We ran rev-vdW-DF2 on solid Ta(NEt2)5 (molecular crystal, space group P1, 3 formula units per primitive cell, hypothetical packing copied from the Nb analogue) and found that its mean Ta-N bond length is 2.044 Å, its shortest intermolecular H-H contact is 2.08 Å, its shortest intermolecular C-H contact is 2.72 Å and its shortest intermolecular C-C contact is 3.55 Å.